Relaxed structures from a DFT study of an N vacancy near the interface of HfO2 on GaN(0001)

They can include metastable forms and reference structures, such as a clean host or a free molecule. Learned potentials proposed many of the starting structures, and made any amorphous part.

A periodic cell (Ga75H4Hf36N74O73, charge -2, net moment 1 μB), relaxed in r2SCAN:
262
Lattice="11.4785 0 0 -0.4415 11.47 0 0.3635 -0.1144 23.3649" pbc="T T T"
N 6.712 0.452 0.06
N 8.914 2.641 0.084
N 5.746 3.447 0.081
N 4.87 6.438 0.14
N 10.259 7.896 0.068
N 0.994 10.298 0.093
N 0.584 1.678 0.152
N 2.558 4.04 0.158
N 10.949 4.761 0.168
N 1.845 7.078 0.179
N 7.005 8.666 0.201
N 4.159 9.389 0.189
N 3.646 1.036 0.312
N 7.988 5.672 0.268
N 9.326 10.974 0.283
Ga 4.352 4.629 0.744
Ga 0.544 8.472 0.695
Ga 8.831 9.109 0.681
Ga 2.795 10.645 0.743
Ga 8.469 0.884 0.782
Ga 5.378 1.68 0.829
Ga 10.697 2.96 0.812
Ga 7.516 3.828 0.785
Ga 1.231 5.315 0.818
Ga 9.812 6.148 0.821
Ga 5.831 10.109 0.83
Ga 2.243 2.261 0.915
Ga 3.552 7.669 0.913
Ga -0.337 11.457 0.931
Ga 6.619 6.894 0.961
N 8.435 0.796 2.74
N 4.409 4.621 2.737
N 0.482 8.435 2.695
N 8.854 9.175 2.691
N 2.709 10.714 2.736
N 11.516 -0.008 2.835
N 5.346 1.581 2.772
N 2.243 2.297 2.839
N 10.64 3.036 2.786
N 7.535 3.851 2.756
N 1.317 5.36 2.775
N 9.734 6.137 2.775
N 3.549 7.666 2.831
N 5.797 10.011 2.785
N 6.629 6.894 2.858
Ga 6.674 0.312 3.419
Ga 3.583 1.02 3.414
Ga 8.862 2.571 3.411
Ga 5.754 3.372 3.403
Ga 2.658 4.105 3.42
Ga 11.043 4.839 3.417
Ga 7.98 5.622 3.443
Ga 1.762 7.147 3.405
Ga 10.187 7.931 3.368
Ga 7.107 8.705 3.41
Ga 4.025 9.46 3.414
Ga 0.95 10.187 3.398
Ga 9.285 10.945 3.39
Ga 0.471 1.784 3.459
Ga 4.85 6.376 3.456
N 10.156 7.91 5.325
N 0.909 10.197 5.343
N 9.281 10.949 5.343
N 6.648 0.273 5.359
N 3.555 1.028 5.362
N 0.453 1.788 5.393
N 8.838 2.556 5.368
N 5.741 3.346 5.354
N 2.647 4.103 5.369
N 11.034 4.847 5.372
N 7.947 5.619 5.388
N 4.848 6.387 5.394
N 1.758 7.144 5.355
N 7.083 8.676 5.365
N 3.996 9.433 5.363
Ga 11.49 -0.011 5.991
Ga 8.416 0.757 6.006
Ga 5.325 1.55 5.989
Ga 2.224 2.314 6.005
Ga 10.605 3.066 6.028
Ga 7.507 3.829 6.019
Ga 4.406 4.606 6.028
Ga 1.317 5.372 6.036
Ga 9.719 6.135 6.012
Ga 6.613 6.9 6.034
Ga 3.511 7.657 6.036
Ga 0.433 8.416 5.991
Ga 8.848 9.173 6.025
Ga 5.758 9.95 6.003
Ga 2.67 10.705 5.996
N 11.477 -0.007 7.935
N 8.411 0.725 7.949
N 5.326 1.534 7.922
N 2.214 2.316 7.946
N 0.38 8.429 7.909
N 5.742 9.937 7.941
N 2.656 10.695 7.933
N 10.598 3.046 7.978
N 7.491 3.809 7.967
N 4.385 4.603 7.962
N 1.288 5.369 7.986
N 9.688 6.12 7.959
N 6.58 6.894 7.99
N 3.478 7.647 7.989
N 8.833 9.164 7.978
Ga 3.551 1.024 8.525
Ga 6.632 0.241 8.585
Ga 0.464 1.755 8.59
Ga 8.821 2.511 8.574
Ga 5.69 3.326 8.609
Ga 2.625 4.114 8.644
Ga 11.001 4.852 8.637
Ga 7.921 5.612 8.594
Ga 7.065 8.685 8.636
Ga 3.985 9.422 8.606
Ga 0.876 10.182 8.562
Ga 9.3 10.933 8.643
Ga 4.793 6.371 8.662
Ga 1.672 7.18 8.727
Ga 10.14 7.883 8.665
N 3.57 1.023 10.433
N 6.648 0.234 10.522
N 8.804 2.454 10.524
N 5.642 3.337 10.533
N 7.865 5.588 10.533
N 0.902 10.117 10.487
N 0.49 1.705 10.55
N 2.581 4.136 10.583
N 10.901 4.788 10.59
N 4.764 6.388 10.623
N 10.169 7.824 10.633
N 7.086 8.701 10.578
N 4.026 9.461 10.552
N 9.333 10.914 10.608
Ga 10.593 2.972 11.044
Ga 7.434 3.762 11.029
Ga 0.622 8.21 11.038
Ga 2.652 10.721 11.041
Ga 5.319 1.535 11.127
Ga 2.284 2.296 11.081
Ga 6.569 6.921 11.104
Ga 8.393 0.661 11.167
Ga 3.446 7.719 11.231
Ga 1.185 5.395 11.338
Ga 9.591 6.074 11.313
Ga 8.874 9.129 11.346
Ga 5.754 9.976 11.276
Ga 11.117 11.361 11.267
Ga 4.296 4.655 11.475
O 5.373 1.3 12.919
O 2.502 2.125 12.929
O 10.667 2.726 12.911
O 7.71 3.619 12.855
O 6.485 6.981 12.949
O 0.771 8.478 12.934
H 8.857 9.212 12.901
O 2.579 10.884 12.851
O 0.369 -0.065 13.139
O 8.351 0.597 13.111
O 5.264 4.321 13.117
O 2.976 5.168 13.125
O 9.02 6.085 13.137
O 5.758 9.993 13.147
O 3.516 7.952 13.189
Hf 1.79 6.784 13.681
Hf 0.794 1.818 13.922
Hf 8.913 2.43 13.901
Hf 6.915 5.225 13.996
Hf 3.967 0.739 14.095
Hf 5.246 8.114 14.191
Hf 1.336 9.979 14.28
O 0.097 5.819 14.554
Hf 7.008 11.039 14.666
Hf 4.048 4.533 14.777
O 5.157 6.215 14.823
O 8.89 4.12 15.029
Hf 9.643 6.205 15.025
O 6.962 8.98 14.961
O 3.2 10.353 15.135
O 2 0.739 15.167
O 1.482 3.217 15.211
O 10.482 1.807 15.373
O 2.552 5.864 15.44
O 1.507 8.156 15.431
O 5.673 0.322 15.516
O 4.175 2.428 15.47
O 7.827 1.69 15.572
O 6.088 4.105 15.673
O 7.665 6.406 15.722
O -0.008 10.155 15.79
O 8.66 10.655 15.911
Hf 0.818 4.817 16.228
O 9.828 7.93 16.205
O 4.378 8.348 16.192
Hf 10.782 0.138 16.654
Hf 6.072 2.167 16.653
Hf 7.882 8.661 16.667
O 10.069 5.219 16.762
Hf 4.295 10.347 16.822
Hf 2.571 2.054 16.854
Hf 9.376 3.097 16.88
Hf 3.007 7.109 16.981
Hf 0.128 8.552 17.127
O 6.357 10.097 17.11
O 2.515 4.124 17.218
O 4.57 5.644 17.228
Hf 6.643 5.445 17.383
O 0.804 6.491 17.438
O 0.921 1.216 17.622
O 7.534 3.456 17.562
O 11.379 3.609 17.603
O 3.58 0.379 17.691
O 2.109 8.861 17.866
O 9.845 1.424 18.018
O 6.805 7.463 17.986
O 4.366 2.67 18.179
O 10.723 10.174 18.163
O 6.18 0.847 18.299
O 8.297 9.441 18.65
Hf 10.466 5.606 18.738
O 8.488 5.836 18.673
Hf 3.727 4.576 18.816
O 4.514 9.811 18.844
O 3.08 6.622 19.051
O 10.675 7.609 19.093
Hf 6.49 10.484 19.122
Hf 11.55 2.317 19.198
O 5.817 4.79 19.226
O 1.949 3.231 19.477
Hf 4.399 0.979 19.583
O 10.06 3.766 19.602
Hf 2.935 8.866 19.698
Hf 7.948 7.496 19.763
Hf 9.746 10.419 19.902
O 11.484 0.551 20.28
O 8.449 0.113 20.384
O 2.493 10.687 20.371
O 6.534 8.896 20.465
O 5.822 -0.027 20.714
O 5.567 2.405 20.711
O 1.484 7.934 20.885
O 3.865 4.667 20.988
O 9.932 5.947 21.006
O 9.141 8.68 20.955
O 2.874 1.537 21.146
Hf 6.094 4.332 21.131
O 1.222 5.264 21.111
O 4.089 7.888 21.081
O 7.916 3.386 21.235
O 6.875 6.401 21.185
Hf 10.951 7.757 21.243
O 11.256 9.816 21.178
O 11.534 2.843 21.314
Hf 7.164 1.278 21.446
Hf 1.508 -0.088 21.545
Hf 1.987 3.374 21.533
Hf 2.713 6.426 21.517
Hf 9.92 3.982 21.634
Hf 5.812 8.021 22.069
H 8.22 5.79 22.643
H 9.762 10.891 22.634
H 3.96 1.04 22.661

A periodic cell (Ga75H4Hf36N74O73, charge -1), relaxed in r2SCAN:
262
Lattice="11.4785 0 0 -0.4415 11.47 0 0.3635 -0.1144 23.3649" pbc="T T T"
N 6.717 0.384 0.089
N 8.94 2.562 0.052
N 5.791 3.302 0.07
N 2.574 3.938 0.091
N 10.975 4.699 0.14
N 4.91 6.332 0.077
N 1.835 6.997 0.11
N 10.247 7.854 0.092
N 0.997 10.219 0.109
N 0.557 1.536 0.17
N 6.999 8.606 0.207
N 4.17 9.31 0.209
N 8.011 5.604 0.259
N 9.325 10.889 0.337
N 3.668 0.928 0.358
Ga 4.386 4.517 0.692
Ga 0.556 8.4 0.696
Ga 8.811 9.046 0.735
Ga 8.479 0.806 0.782
Ga 10.727 2.87 0.788
Ga 7.55 3.749 0.77
Ga 1.268 5.23 0.773
Ga 9.835 6.089 0.816
Ga 5.841 10.046 0.85
Ga 2.794 10.548 0.766
Ga 5.39 1.569 0.888
Ga 2.242 2.158 0.861
Ga 6.628 6.829 0.93
Ga 3.565 7.558 0.86
Ga -0.339 11.336 0.991
N 7.578 3.775 2.744
N 4.455 4.529 2.69
N 1.358 5.27 2.736
N 0.513 8.348 2.696
N 8.881 9.092 2.734
N 8.467 0.717 2.753
N 5.378 1.492 2.814
N 2.267 2.202 2.801
N 10.673 2.951 2.76
N 9.771 6.068 2.766
N 6.663 6.816 2.838
N 3.58 7.572 2.79
N 5.826 9.93 2.804
N 2.729 10.615 2.759
N -0.374 11.363 2.887
Ga 6.713 0.225 3.44
Ga 3.604 0.927 3.405
Ga 0.503 1.701 3.449
Ga 8.901 2.49 3.405
Ga 5.799 3.292 3.39
Ga 2.705 4.004 3.364
Ga 11.073 4.754 3.376
Ga 8.017 5.55 3.426
Ga 4.886 6.289 3.418
Ga 1.799 7.059 3.38
Ga 10.23 7.854 3.391
Ga 7.131 8.62 3.424
Ga 4.056 9.366 3.408
Ga 0.983 10.087 3.436
Ga 9.308 10.868 3.423
N 5.808 3.266 5.344
N 2.724 3.995 5.312
N 11.062 4.761 5.328
N 1.812 7.052 5.334
N 6.702 0.188 5.381
N 3.605 0.931 5.353
N 0.496 1.706 5.388
N 8.893 2.477 5.366
N 8.004 5.556 5.378
N 4.904 6.312 5.363
N 10.228 7.842 5.361
N 7.135 8.602 5.383
N 4.045 9.347 5.366
N 0.957 10.096 5.391
N 9.326 10.876 5.378
Ga 1.368 5.25 5.925
Ga 8.463 0.69 6.025
Ga 5.371 1.468 5.971
Ga 2.277 2.213 5.966
Ga 10.656 2.99 6.019
Ga 7.576 3.764 5.995
Ga 4.473 4.531 5.981
Ga 9.778 6.063 6.008
Ga 6.665 6.826 6.023
Ga 3.563 7.571 6.012
Ga 8.902 9.098 6.045
Ga 5.803 9.869 6.018
Ga 2.724 10.62 6.012
Ga 11.101 11.379 6.009
Ga 0.514 8.31 6.051
N 1.35 5.174 7.829
N 5.385 1.46 7.911
N 2.28 2.193 7.905
N 7.586 3.767 7.946
N 4.487 4.543 7.923
N 8.465 0.676 7.978
N 10.656 2.979 7.986
N 9.77 6.073 7.97
N 6.65 6.839 7.987
N 3.539 7.571 7.967
N 0.534 8.289 8.014
N 8.912 9.102 8.006
N 5.792 9.864 7.969
N 2.72 10.627 7.958
N 11.106 11.386 7.962
Ga 3.621 0.953 8.542
Ga 5.802 3.249 8.53
Ga 2.723 3.978 8.501
Ga 6.685 0.176 8.594
Ga 0.532 1.698 8.59
Ga 8.885 2.465 8.588
Ga 11.085 4.79 8.593
Ga 7.995 5.572 8.588
Ga 4.862 6.336 8.633
Ga 4.024 9.343 8.619
Ga 0.952 10.103 8.6
Ga 1.808 6.892 8.687
Ga 10.245 7.839 8.692
Ga 7.133 8.625 8.65
Ga 9.36 10.883 8.657
N 2.769 3.998 10.434
N 6.699 0.194 10.54
N 3.65 1.015 10.466
N 5.815 3.266 10.455
N 7.956 5.604 10.537
N 0.945 10.199 10.535
N 0.559 1.751 10.565
N 8.898 2.482 10.56
N 11.106 4.864 10.597
N 4.764 6.409 10.613
N 7.138 8.667 10.602
N 4.016 9.415 10.579
N 9.381 10.918 10.623
N 10.3 7.877 10.654
Ga 1.535 5.455 10.831
Ga 7.55 3.791 11.046
Ga 2.358 2.277 11.115
Ga 10.694 3.049 11.059
Ga 4.496 4.539 11.097
Ga 6.608 6.902 11.149
Ga 2.712 10.743 11.104
Ga 8.447 0.664 11.172
Ga 5.401 1.502 11.159
Ga 11.579 -0.027 11.276
Ga 9.72 6.12 11.286
Ga 3.335 7.747 11.326
Ga 0.636 8.445 11.304
Ga 5.778 9.925 11.278
Ga 8.926 9.131 11.37
O 2.101 5.417 12.788
O 10.598 2.853 12.918
O 7.503 3.692 12.918
O 4.81 4.239 12.923
H 8.854 9.235 12.917
O 2.5 11.091 12.887
O 5.396 1.302 12.968
O 2.499 2.461 13.01
O 6.419 6.928 12.998
O 0.331 0.151 13.145
O 8.326 0.642 13.097
O 9.237 6.235 13.056
O 5.669 9.953 13.141
O 3.393 8.021 13.245
O 0.452 8.794 13.187
Hf 1.501 7.148 13.826
Hf 8.822 2.516 13.892
Hf 0.691 1.99 13.976
Hf 6.422 5.12 14.072
Hf 3.934 0.895 14.174
Hf 3.276 4.431 14.226
Hf 5.179 8.071 14.217
Hf 1.242 10.277 14.392
O 4.685 6.052 14.591
Hf 6.886 11.141 14.618
O 11.427 6.059 14.666
O 8.973 4.153 15.042
Hf 9.416 6.244 14.989
O 6.838 9.076 15.004
O 1.894 0.904 15.175
O 1.465 3.504 15.159
O 3.11 10.535 15.199
O 10.472 1.898 15.371
O 3.983 2.615 15.425
O 2.388 5.979 15.373
O 7.766 1.767 15.513
O 7.417 6.368 15.548
O 1.478 8.333 15.516
O 5.589 0.457 15.553
O 6.073 4.146 15.789
O -0.134 10.241 15.845
O 8.558 10.805 15.877
O 4.325 8.446 16.143
O 9.697 8.007 16.224
Hf 0.685 5.026 16.303
Hf 10.715 0.25 16.691
Hf 6.025 2.288 16.695
Hf 7.865 8.937 16.675
O 9.963 5.324 16.848
Hf 9.375 3.203 16.893
Hf 4.221 10.463 16.872
Hf 2.544 2.281 17.005
Hf 2.969 7.205 16.951
Hf 0 8.648 17.18
O 6.257 10.239 17.164
O 2.416 4.41 17.346
O 4.665 5.922 17.282
Hf 6.695 5.519 17.403
O 0.855 1.285 17.542
O 0.698 6.65 17.522
O 7.556 3.498 17.6
O 11.379 3.693 17.628
O 3.556 0.585 17.705
O 6.935 7.562 17.894
O 2.054 8.966 17.869
O 9.815 1.501 18.057
O 4.445 2.906 18.07
O 10.634 10.259 18.216
O 6.113 0.983 18.355
O 8.207 9.651 18.689
Hf 3.825 4.811 18.761
O 8.426 5.833 18.825
Hf 10.405 5.654 18.856
O 4.432 9.907 18.866
O 3.066 6.786 19.031
O 10.378 7.691 19.134
Hf 11.549 2.316 19.188
O 5.869 4.926 19.237
Hf 6.385 10.641 19.192
O 2.188 2.751 19.312
Hf 4.325 1.235 19.605
O 10.078 3.755 19.65
Hf 7.948 7.641 19.696
Hf 2.863 8.978 19.705
Hf 9.642 10.55 19.972
O 11.42 0.62 20.312
O 6.447 8.97 20.443
O 2.332 10.746 20.372
O 8.355 0.246 20.459
O 5.54 2.585 20.675
O 1.354 5.153 20.669
O 5.702 0.14 20.757
O 1.332 7.944 20.824
O 3.894 4.767 20.934
O 9.032 8.806 21.021
Hf 6.149 4.489 21.136
O 10.078 5.93 21.082
O 4.004 7.94 21.11
O 6.923 6.508 21.158
O 2.959 1.518 21.343
O 0.23 2.898 21.29
O 7.924 3.489 21.274
Hf 10.825 7.878 21.298
O 11.151 9.918 21.265
Hf 2.175 3.385 21.393
Hf 2.607 6.482 21.383
Hf 7.073 1.417 21.535
Hf 1.437 -0.015 21.632
Hf 9.996 3.955 21.669
Hf 5.792 8.04 22.039
H 8.271 5.73 22.634
H 4.011 0.909 22.703
H 9.8 10.761 22.691

A periodic cell (Ga75H4Hf36N74O73, charge -1), relaxed in r2SCAN:
262
Lattice="11.4785 0 0 -0.4415 11.47 0 0.3635 -0.1144 23.3649" pbc="T T T"
N 6.724 0.422 0.069
N 8.958 2.607 0.077
N 5.783 3.373 0.072
N 2.57 3.975 0.099
N 10.988 4.728 0.139
N 4.902 6.377 0.104
N 1.84 7.026 0.121
N 10.254 7.874 0.09
N 0.999 10.256 0.099
N 0.574 1.593 0.177
N 7.006 8.636 0.194
N 4.171 9.35 0.2
N 8.02 5.636 0.259
N 9.336 10.929 0.318
N 3.674 0.981 0.361
Ga 4.376 4.566 0.708
Ga 0.562 8.431 0.69
Ga 8.823 9.08 0.716
Ga 8.489 0.85 0.774
Ga 10.74 2.918 0.816
Ga 7.55 3.787 0.773
Ga 1.27 5.264 0.79
Ga 9.846 6.109 0.821
Ga 5.847 10.079 0.828
Ga 2.802 10.599 0.755
Ga 5.399 1.626 0.867
Ga 2.25 2.204 0.892
Ga 6.639 6.86 0.929
Ga 3.562 7.607 0.868
Ga -0.33 11.39 0.982
N 8.48 0.767 2.744
N 7.582 3.816 2.747
N 4.448 4.572 2.707
N 0.523 8.396 2.693
N 8.896 9.139 2.717
N 2.733 10.675 2.747
N 5.386 1.543 2.799
N 2.274 2.263 2.829
N 10.689 3.007 2.789
N 1.367 5.321 2.751
N 9.79 6.103 2.776
N 6.68 6.858 2.832
N 3.59 7.625 2.798
N 5.841 9.982 2.782
N -0.365 11.418 2.88
Ga 6.723 0.279 3.422
Ga 3.613 0.984 3.41
Ga 8.912 2.54 3.409
Ga 5.802 3.338 3.393
Ga 2.701 4.065 3.406
Ga 11.1 4.806 3.419
Ga 8.032 5.589 3.424
Ga 4.901 6.331 3.407
Ga 1.807 7.108 3.388
Ga 10.239 7.897 3.383
Ga 7.143 8.668 3.401
Ga 4.067 9.43 3.384
Ga 0.99 10.139 3.425
Ga 9.32 10.915 3.413
Ga 0.514 1.75 3.472
N 5.809 3.315 5.348
N 4.932 6.346 5.345
N 1.833 7.119 5.343
N 4.062 9.431 5.333
N 6.717 0.252 5.363
N 3.603 1.002 5.363
N 0.51 1.758 5.414
N 8.912 2.533 5.373
N 2.705 4.077 5.365
N 11.113 4.822 5.383
N 8.028 5.591 5.373
N 10.237 7.885 5.355
N 7.15 8.652 5.356
N 0.963 10.153 5.379
N 9.341 10.928 5.368
Ga 3.612 7.641 5.949
Ga 8.478 0.742 6.016
Ga 5.377 1.517 5.973
Ga 2.283 2.288 6.008
Ga 10.674 3.046 6.044
Ga 7.579 3.806 5.999
Ga 4.473 4.577 5.995
Ga 1.394 5.359 6.039
Ga 9.794 6.105 6.018
Ga 6.693 6.872 5.993
Ga 0.521 8.371 6.037
Ga 8.912 9.148 6.024
Ga 5.826 9.929 5.984
Ga 2.725 10.682 5.999
Ga 11.113 11.429 6.018
N 5.379 1.5 7.912
N 4.47 4.575 7.936
N 6.701 6.876 7.949
N 3.666 7.661 7.867
N 5.835 9.932 7.928
N 2.708 10.686 7.946
N 11.559 -0.036 7.975
N 8.485 0.726 7.968
N 2.279 2.304 7.957
N 10.682 3.047 8.012
N 7.577 3.795 7.952
N 1.393 5.392 8.008
N 9.782 6.096 7.976
N 0.523 8.354 7.992
N 8.92 9.149 7.981
Ga 3.607 1.011 8.55
Ga 5.786 3.285 8.544
Ga 6.701 0.231 8.58
Ga 0.537 1.741 8.615
Ga 8.897 2.51 8.589
Ga 2.7 4.1 8.617
Ga 8.009 5.593 8.585
Ga 4.925 6.36 8.56
Ga 7.143 8.665 8.617
Ga 4.069 9.435 8.555
Ga 0.947 10.136 8.62
Ga 11.113 4.856 8.662
Ga 1.957 7.18 8.709
Ga 10.227 7.867 8.661
Ga 9.367 10.922 8.651
N 6.685 0.214 10.523
N 3.598 1.02 10.472
N 5.75 3.268 10.47
N 7.928 5.58 10.53
N 4.86 6.361 10.521
N 4.034 9.445 10.504
N 0.552 1.717 10.588
N 8.862 2.472 10.558
N 2.652 4.155 10.565
N 11.031 4.817 10.648
N 10.159 7.835 10.616
N 7.111 8.684 10.568
N 0.921 10.043 10.563
N 9.374 10.919 10.616
Ga 3.42 7.643 10.938
Ga 7.502 3.774 11.044
Ga 2.336 2.318 11.139
Ga 10.655 2.991 11.075
Ga 6.625 6.909 11.117
Ga 2.679 10.695 11.083
Ga 8.431 0.659 11.166
Ga 5.364 1.493 11.156
Ga 4.461 4.566 11.157
Ga 5.756 9.943 11.236
Ga 9.65 6.078 11.313
Ga 0.451 8.215 11.299
Ga 8.871 9.143 11.343
Ga 11.151 11.375 11.289
Ga 1.295 5.45 11.376
O 10.599 2.801 12.939
O 7.508 3.675 12.911
O 3.33 7.824 12.925
H 8.83 9.226 12.895
O 2.503 10.983 12.872
O 5.367 1.291 12.962
O 2.512 2.301 13.026
O 4.852 4.277 12.974
O 6.378 6.949 12.961
O 8.302 0.612 13.089
O 2.165 5.125 13.098
O 9.143 6.191 13.09
O 0.545 8.686 13.119
O 5.613 9.956 13.094
O 0.325 0.083 13.157
Hf 1.536 7.002 13.826
Hf 8.806 2.474 13.895
Hf 0.717 1.938 13.99
Hf 3.902 0.821 14.137
Hf 6.509 5.166 14.055
Hf 5.059 8.084 14.103
Hf 1.22 10.188 14.372
Hf 3.476 4.395 14.458
O 4.739 6.113 14.629
Hf 6.867 11.084 14.607
O 11.434 5.942 14.664
O 6.76 9.005 14.946
O 8.898 4.117 15.05
Hf 9.445 6.187 15.019
O 1.875 0.804 15.181
O 3.098 10.446 15.164
O 1.514 3.378 15.251
O 10.436 1.857 15.379
O 5.569 0.388 15.527
O 7.735 1.714 15.509
O 4.004 2.498 15.485
O 2.415 5.939 15.459
O 1.449 8.256 15.491
O 7.448 6.364 15.599
O 5.981 4.127 15.717
O 11.308 10.166 15.822
O 8.525 10.706 15.846
O 4.28 8.406 16.097
O 9.681 7.942 16.224
Hf 0.704 4.942 16.321
Hf 7.788 8.808 16.616
Hf 10.673 0.179 16.668
Hf 5.978 2.236 16.66
O 9.971 5.242 16.845
Hf 4.205 10.419 16.847
Hf 9.345 3.143 16.896
Hf 2.493 2.201 17.03
Hf 2.966 7.186 16.979
O 6.242 10.162 17.122
Hf -0.022 8.591 17.178
O 4.632 5.862 17.289
O 2.423 4.332 17.373
Hf 6.656 5.475 17.399
O 0.812 1.196 17.55
O 0.671 6.577 17.538
O 7.499 3.469 17.55
O 11.376 3.609 17.618
O 3.529 0.508 17.709
O 6.863 7.51 17.916
O 2.014 8.912 17.879
O 9.771 1.439 18.041
O 4.423 2.84 18.106
O 10.627 10.211 18.201
O 6.084 0.904 18.307
O 8.198 9.567 18.648
Hf 3.815 4.757 18.787
Hf 10.402 5.622 18.843
O 8.419 5.806 18.79
O 4.426 9.811 18.83
O 3.07 6.746 19.058
O 10.382 7.658 19.125
Hf 6.377 10.566 19.145
Hf 11.512 2.257 19.188
O 5.862 4.873 19.239
O 2.127 2.678 19.322
Hf 4.311 1.179 19.596
O 10.053 3.723 19.633
Hf 7.934 7.596 19.687
Hf 2.85 8.934 19.709
Hf 9.636 10.48 19.946
O 11.378 0.576 20.331
O 8.347 0.176 20.412
O 6.445 8.931 20.431
O 2.335 10.724 20.35
O 5.699 0.071 20.717
O 5.545 2.521 20.675
O 1.375 5.111 20.682
O 1.338 7.891 20.835
O 3.905 4.71 20.95
O 9.028 8.76 21.011
Hf 6.151 4.426 21.143
O 10.07 5.899 21.067
O 3.999 7.923 21.125
O 6.907 6.467 21.164
O 11.169 9.867 21.233
O 2.96 1.489 21.34
O 11.67 2.868 21.286
O 7.926 3.421 21.264
Hf 10.829 7.839 21.294
Hf 2.137 3.343 21.422
Hf 2.63 6.441 21.405
Hf 7.078 1.34 21.48
Hf 1.437 -0.05 21.611
Hf 9.981 3.929 21.664
Hf 5.792 8.026 22.042
H 8.282 5.759 22.633
H 3.986 0.973 22.708
H 9.804 10.816 22.671
